A chromium-on-silicon substitution in 4H-silicon carbide (P6<sub>3</sub>mc) (4H polytype, charge 0, spin 1, on the quasi-cubic site of Si, about C3v symmetry, nucleus: C with 3 Si at 1.87 to 1.88 Å and 1 Cr at 1.94 Å, 1.94 Å from the atom with the most spin, mean of 3 alike) was studied in HSE06 hybrid DFT, where its principal ¹³C hyperfine value (smallest in size) equals -20.3 MHz, its principal ¹³C hyperfine value (middle in size) equals -20.7 MHz, its principal ¹³C hyperfine value (largest in size) equals -25.5 MHz and its core-polarization part of the isotropic ¹³C hyperfine coupling equals 5.07 MHz.

Within a collision-limit estimate on ωB97M-V//PBE0-D3(BJ) with Lindemann falloff, the gas-phase reaction Ru(acac)2(CO)2 → Ru(acac)(CO)2 + acac (acac: acetylacetonate) (remark: not checked against measurements) is found to have a log10 of an upper bound on the rate constant in s⁻¹ (300 °C, in 100 Pa of N2) of -6.4.

[RuF4(H2O)2]⁻ in aqueous solution (doublet state, octahedral geometry) was studied in B3LYP-D4/C-PCM with 12 explicit outer waters, where its mean bond length from Ru to F equals 1.996 Å, its mean bond length from Ru to water equals 2.099 Å, its number of hydrogen bonds donated to the outer waters equals 4 and its number of hydrogen bonds accepted from the outer waters equals 7.

the monocation [Hg(CH<sub>3</sub>N<sub>5</sub>)(OH)(H<sub>2</sub>O)<sub>2</sub>]⁺ in water solution (distorted seesaw, singlet, ligand bound by 1 ring N, protonated at ring N; ligand, in any protonation state: 5-aminotetrazolate) was studied in B3LYP-D4/C-PCM with no outer waters, where its O-H bond length of the most positive H equals 0.970 Å, its zero-point energy equals 325.9 kJ/mol and its coordination number of Hg equals 4.

Within binary-encounter-Bethe (BEB) theory on Hartree-Fock orbitals with an ωB97M-V threshold, gaseous HfCl(NH2) (name: amidochlorohafnium) (remark: not checked against measurements; Hartree-Fock's electronic state may differ from DFT's; the spin-orbit correction may lower a closed shell slightly too much) is found to have a peak total electron-impact ionization cross section of 10.8 Å² and an electron energy at the peak of the ionization cross section of 64 eV.

Within HSE06 on r²SCAN geometries, a Ga atom (bonded to 4 O; 3.21 Å from the defect) at an O vacancy holding one H (charge +1; as H on metal; the missing O was bonded to 3 Ga; nearest metals Ga at 1.8 Å, Ga at 2.0 Å, Ga at 2.3 Å, Ga at 3.1 Å and Ga at 3.2 Å) in am-Ga<sub>2</sub>O<sub>3</sub> (remark: such values missed their lab check; a learned potential made the glass) is found to have a quadrupole coupling C_Q of ⁷¹Ga of 18.6 MHz.

cyclo[CCHCHCHCH] adsorbed on Al-terminated γ-TiAl(110) was studied in rev-vdW-DF2, where its shortest bond from adsorbate C to surface Al equals 2.07 Å, its shortest bond from adsorbate C to surface Ti equals 2.32 Å, its shortest bond from adsorbate H to surface Ti equals 1.92 Å, its longest C-C bond length within the adsorbate equals 1.52 Å and its longest C-H bond length within the adsorbate equals 1.19 Å.

The initial uptake of Mo(CO)6 after the inhibitor pyrrole (100 Pa; a full layer wherever it stays) on bare W(110) vs. amorphous Si<sub>3</sub>N<sub>4</sub> (4.3 nm⁻² NH<sub>2</sub>, 4.3 nm⁻² NH) (under 10 Pa of precursor) was studied in transition-state theory on r²SCAN+rVV10 (no better than guessing on published processes) (remark: this method missed its lab check on sticking probabilities; first steps on ideal surfaces, not a film's selectivity; one patch of a glass that a learned potential made; the slab has a lower form; this approach missed its lab check on selectivity; uptake on Si3N4 is rough; uptake on W(110) is rough), where its log10 of the uptake rate on W(110) over that on Si3N4 (150 °C) equals -7.2, its log10 of the uptake rate on W(110) over that on Si3N4 (250 °C) equals -6.3 and its log10 of the uptake rate on W(110) over that on Si3N4 (350 °C) equals -5.6.

Within harmonic transition-state theory on r²SCAN+rVV10//rev-vdW-DF2, the reaction AlFI2* → AlI2* + F* on Al/Rh-terminated RhAl(110) (remark: the same calculation in rev-vdW-DF2 missed its lab check on barriers; a pose with a barely broken bond is lower; only an estimate, as no saddle converged) is found to have a log10 of the backward rate constant in s⁻¹ (300 °C, per site at unit coverages) of 11.6.

gas-phase bond cleavage in SiHBr<sub>2</sub>I⁻ yielding SiHBrI + Br⁻ was studied in ωB97M-V//ωB97X-D3(BJ) (remark: not checked against measurements), where its dissociation energy at 0 K equals 1.73 eV.

Within PBEsol on r²SCAN+rVV10 geometries, a slab model of the tetragonal HfO<sub>2</sub> (001) surface (P42/nmc, free-standing, 6 cation layers) (indexed in a 3.6 × 3.6 × 5.2 Å basis, double-sided replacement of oxygen with NH, 1 per side per 25 Å² cell) (remark: not checked against measurements) is found to have an energy of the crystal that it was cut from relative to the bulk monoclinic (P21/c) phase of 134.8 meV per cation.

a shorted capacitor of wurtzite AlN (0001) between Si-ended NiSi2(001) electrodes (8 cation planes thick, fluorite-type NiSi2 strained to fit the film, abrupt single-domain model, planes counted from the interface that the polarization points away from) was studied in r²SCAN+rVV10 (remark: not checked against measurements; an electrode reconstructed), where its density of states at the Fermi level in cation plane 1 equals 0.0027 per eV per cation, its density of states at the Fermi level in cation plane 2 equals 0.00027 per eV per cation, its density of states at the Fermi level in cation plane 3 equals 3.1e-05 per eV per cation, its density of states at the Fermi level in cation plane 4 equals 6.7e-06 per eV per cation, its density of states at the Fermi level in cation plane 5 equals 1.7e-05 per eV per cation and its density of states at the Fermi level in cation plane 6 equals 0.00014 per eV per cation.

the reaction Co(iPr-dad)* → Co* + iPr-dad* on Si-terminated CoSi2(111) (iPr-dad: 1,4-diisopropyl-1,4-diazabutadiene) was studied in rev-vdW-DF2 (remark: this method missed its lab check; the saddle has no imaginary mode on a rigid slab; the surface itself rearranges; a much lower path may exist; DFT didn't follow the whole path), where its activation barrier from the adsorbed reactant equals 1.36 eV.

Within r²SCAN + Landauer transport, the bcc Mo(110) / 7 atomic planes of Ta-terminated WC-type TaN(0001) / bcc Mo(110) junction (stacking listed from the bottom, 15:14:15 coincidence supercell, up to 0.9% strain, close-packed rows aligned) (remark: this method missed its lab check on sharp joins of pure metals; an idealized interface) is found to have a specific resistance of 41.6 fΩ m², a mean electron reflection probability of 98.0 % and a Landauer conductance per area of 0.02353 ×10¹⁵ S/m².

Within rev-vdW-DF2 on r²SCAN+rVV10 geometries, one N2 molecule in SiBCN (amorphous, 8 at% H, model formula Si<sub>28</sub>B<sub>24</sub>N<sub>54</sub>C<sub>8</sub>H<sub>10</sub>) (lowest-energy site in one cell, centered 3.09 Å from the nearest atom of the pristine glass, shortest contact N–H 2.66 Å) (remark: not checked against measurements; the glass is a bond-switching model; bonds of the glass change; for the intact gas, which may also react with the glass; counted from a lower form of the glass) is found to have a solution energy (from the free gas, negative if bound) of -0.29 eV.

An O atom (bonded to 1 In, 1 Ga and 1 Zn; 2.64 Å from the defect) at an O vacancy (charge 0; the missing O was bonded to 2 In and 1 Ga; nearest metals Ga at 1.9 Å, In at 1.9 Å, In at 2.4 Å, Zn at 3.3 Å and Zn at 3.4 Å) in low-density amorphous InGaZnO<sub>4</sub> (4.75 g/cm³) was studied in r2SCAN meta-GGA (remark: not checked against measurements; a learned potential made the glass; the structure isn't a minimum in HSE06; with the core hole its sign may differ), where its initial-state O 1s binding-energy shift (relative to its element's mean in the defect-free film) equals -0.30 eV and its initial-state O 1s binding-energy shift (relative to the same atom without the defect) equals -0.06 eV.